Simulation summary

An N atom (in C9H17N2Zr; bonded to 2 C and Zr, and to Al of the surface; one of 2 alike) of reacted ZrCp(NMe2)3 (split into C9H17N2Zr (on Al and N) and C2H6N (on Al)) on pristine AlN(10-10) (areal coverage of 0.59 per square nanometer) was studied in PBEsol ΔSCF on r2SCAN+rVV10 geometries (remark: not checked against measurements; other products may be lower), where its N 1s BE shift relative to the average over 3 N atoms with 2 C and one Zr neighbor in free ZrCp(NMe2)3 molecules equals 0.84 eV.
Within r2SCAN ΔSCF on r2SCAN+rVV10 geometries, an N atom (bonded to H, C and Si) of intact adsorbed SiH2(NHtBu)2 on bare Cu(111) surface (areal coverage of 0.67 per square nanometer) (remark: not checked against measurements) is found to have a core-level N 1s binding-energy shift (relative to N bonded to H, C and Si in gaseous SiH2(NHtBu)2, after adding the adsorbate-free surface's work function) of -0.43 eV, an initial-state part of the N 1s shift (relative to N bonded to H, C and Si in gaseous SiH2(NHtBu)2, after adding the adsorbate-free surface's work function) of 1.65 eV and a final-state (screening) part of the N 1s shift (relative to N bonded to H, C and Si in gaseous SiH2(NHtBu)2, after adding the adsorbate-free surface's work function) of -2.08 eV.
An N atom (bonded to 4 Ga at 1.91 to 2.00 Å; 2.3 Å from the defect's centre; 6.0 Å into the GaN from the interface at the N face (000-1) of GaN) at interstitial H (charge -1; 4.7 Å into the GaN from the interface at the N face (000-1) of GaN) in a stack of Si3N4 on polar GaN surfaces was studied in HSE06 ΔSCF (remark: atoms' shifts narrowly missed their lab check; one small model of the interface), where its defect-induced shift in the N 1s binding energy of the same atom equals -0.63 eV.
Within r2SCAN ΔSCF on r2SCAN+rVV10 geometries, an N atom (bonded to 2 C and Si, and to Hf of the surface) of intact adsorbed SiH3(NMe2) on hydroxylated monoclinic HfO2(-111), with 2.3 terminal OH and 2.3 bridging OH per nm² (coverage 0.76 per nm²) (remark: not checked against measurements) is found to have a core-level N 1s binding-energy shift (relative to N bonded to 2 C and Si in gaseous SiH3(NMe2)) of -1.07 eV, an initial-state part of the N 1s shift (relative to N bonded to 2 C and Si in gaseous SiH3(NMe2)) of 0.52 eV and a final-state (screening) part of the N 1s shift (relative to N bonded to 2 C and Si in gaseous SiH3(NMe2)) of -1.59 eV.
Within HSE06 ΔSCF on r2SCAN+rVV10 geometries, an N atom (bonded to 2 C and Zr; one of 2 alike) of intact adsorbed Zr(NEtMe)4 on clean Si(100)-p(2×2) with buckled dimers (areal coverage of 0.42 per square nanometer) (remark: not checked against measurements; partly dissociated, with a bond stretched by over 18%) is found to have a shift in nitrogen 1s binding energy from that of nitrogen bonded to 2 C and Zr in gaseous tetrakis(ethylmethylamino)zirconium of 0.20 eV.
A Cl_O-N_O pair in cuprite (Cu2O) (charge 0, atom: N with 5 Cu at 1.82 to 1.89 Å, part of the defect) was studied in r2SCAN ΔSCF (remark: such values missed their lab check), where its N 1s BE shift referenced to the nitrogen-on-oxygen defect with charge -1 equals 1.32 eV, its N 1s BE shift due to initial-state effects, relative to the N-on-O defect at q = -1 equals 1.25 eV and its final-state component of the N 1s CLS (vs. N_O with q = -1) equals 0.07 eV.
The Au_Si defect in beta-Si3N4 (charge -3, atom: N with 2 Si at 1.62 Å and 1 Au at 2.46 Å, 2.5 Å from the defect) was studied in PBEsol ΔSCF on r2SCAN geometries (remark: such values missed their lab check), where its ΔEB(N 1s) relative to the same site in the perfect lattice equals -3.53 eV and its N 1s BE shift referenced to the mean over N sites in the pristine host equals -3.81 eV.
Within r2SCAN ΔSCF on r2SCAN+rVV10 geometries, an N atom (in C6H20AlN3; bonded to H, 2 C and Al; donating an H bond to O; N-C 1.48 Å, N-Al 1.99 Å) of reacted Al(NMe2)3 (turned into C6H20AlN3 (with H2 from the slab, on O)) on α-quartz SiO2(0001) with 9.7 geminal silanols per nm² (coverage 0.70 per nm²) (remark: not checked against measurements; other products may be lower) is found to have a binding-energy shift of the N 1s photoelectron peak relative to N attached to 2 C and one Al in gaseous tris(dimethylamino)alane of 3.06 eV, an initial-state part of the N 1s shift (relative to N bonded to 2 C and Al in gaseous Al(NMe2)3) of 3.46 eV and a final-state (screening) part of the N 1s shift (relative to N bonded to 2 C and Al in gaseous Al(NMe2)3) of -0.40 eV.